First-principles data

According to LAK on r2SCAN geometries, an O atom (neighbours Zn at 1.85 Å (which has 3 O), Ga at 1.90 Å (4 O), In at 2.12 Å (3 O); 2.68 Å from the defect) at an O vacancy (charge 0; the missing O was bonded to 2 In and 1 Zn; nearest metals In at 2.1 Å, In at 2.2 Å, Zn at 2.5 Å, Zn at 2.8 Å and Zn at 3.6 Å) in low-density a-InGaZnO$_4$ (ρ = 4.75 g/cm³) (remark: such values missed their lab check; a learned potential made the glass) has a ¹⁷O C_Q of 4.48 MHz and a quadrupole asymmetry parameter η of 0.78.